With evGW0@r²SCAN, we obtain for Ga6Al2Se5S3 (space group P3m1) (at 2 GPa) a computed band gap of 1.76 eV.
Calculations on YGeTaO₆ (space group #149) (biaxial ε_∥ = -2%, (0001) plane) with mBJ yield a computed smallest direct gap of 5.415 eV.
Calculations on ZnHgV₂O₇ (space group #12) (C2 ordering, 67% unlike pairs) with HSE06 yield a computed band gap of 3.04 eV.
With HSE06, we obtain for UPd₂Si₂ (space group #139) a net magnetic moment of 0.00 μB per atom.
With HSE06, we obtain for CaOF (space group #12) a mean electron effective mass of 0.97 electron masses.
Calculations on Hf₂ZrVN₄ (space group #47) with HSE06 yield a lowest optical phonon at the zone centre (negative if imaginary) of 112.2 cm⁻¹.
Calculations on In2Al3AsP4 (space group R3m) (+0.8% biaxial strain in the (0001) plane) with r2SCAN yield a hole mass (harmonic mean over directions) of 0.295 m_e, an energy relative to the unstrained cell of 1.515 meV/atom and a mean in-plane stress, positive in tension of 1.304 GPa.
With r2SCAN, we obtain for BaSn2O3 (space group C2/c) (at 2 GPa) a computed band gap of 1.32 eV.